Task: estimate the GGA-PBEsol result for Si substituting for As in In5GaN4As2 (P31m) (1 in 6).
Answer: unit-cell parameter a 6.456 Å, cell length c 6.048 Å, mean dopant–neighbour distance over the 4 closest atoms 2.497 Å and relative variation of the volume per atom -0.303 %

Task: estimate the PBE+D3(BJ) result for Janus SnSSe (P3m1).
Answer: unit-cell parameter a 3.749 Å, cell length c 5.896 Å, mass per unit volume 5.315 g/cm³, avg. NN distance rNN 2.640 Å and mean interlayer distance 5.896 Å

Task: estimate the r2SCAN+rVV10 result for a Mg_Bi center (next to 2 S and 4 Te) in Bi4Sb2STe8 (P-1) (1/8 substitution).
Answer: unit-cell parameter a 4.276 Å, lattice constant b 10.60 Å, cell length c 11.32 Å, mean dopant–neighbour distance over the 6 closest atoms 2.911 Å and relative variation of the volume per atom -2.198 %

Task: estimate the r2SCAN meta-GGA result for Cd3S2Se (P-3m1).
Answer: unit-cell parameter a 3.911 Å, cell length c 9.581 Å, mass per unit volume 6.284 g/cm³, avg. NN distance rNN 2.754 Å and shortest interatomic distance 2.742 Å